According to r2SCAN, a Zn atom (bonded to 4 O at 1.97 to 2.05 Å) in InGaZnO₄ (amorphous, low density, 5.53 g/cm³) (defect-free, melt-quenched sample 3) (remark: such values missed their lab check; a learned potential made the glass) has a ⁶⁷Zn C_Q of 23.2 MHz and an electric-field-gradient (EFG) asymmetry η of 0.53. According to LAK on r2SCAN geometries, a Zn atom (bonded to 5 O; to 4 O without the defect; 2.47 Å from the defect) at interstitial H (charge +1; as a hydroxyl; nearest metals Zn at 2.2 Å, Zn at 2.4 Å, Zn at 2.5 Å, Ga at 2.5 Å and In at 2.7 Å) in amorphous mixed oxide of indium, gallium and zinc in the atomic proportions 1:1:2 (remark: such values missed their lab check; a learned potential made the glass; the sign means little, as η is near 1) has a ⁶⁷Zn C_Q of 21.6 MHz.